Computed values

At the r2SCAN+D3(BJ) level, HfZr2PtSe8 [P2/m] shows a cell volume per atom of 24 Å³ per atom.

According to PBEsol, TaMn4Mo5 [P4/mmm] has a cell volume per atom of 14 Å³ per atom.

At the rMS-RPBEl level, WP4 [C2/c] shows a cell volume per atom of 16 Å³ per atom.

At the PBEsol level, GeCPb6 [Cmm2] shows a cell volume per atom of 34 Å³ per atom.

According to PBEsol, Li9NSe3 [Pm-3m] has a cell volume per atom of 14 Å³ per atom.

According to optB86b-vdW, Mg2BeZn2Te5 [I-4m2] has a cell volume per atom of 29 Å³ per atom.

According to SevenNet-l3i5 (machine-learned potential), Y6Rh2Al5InGe4 [Amm2] has a cell volume per atom of 20 Å³ per atom.

According to r²SCAN, Ga2AlB2P5 [R3m] (R3m configuration, 29% heteroatomic pairs) has a cell volume per atom of 17 Å³ per atom.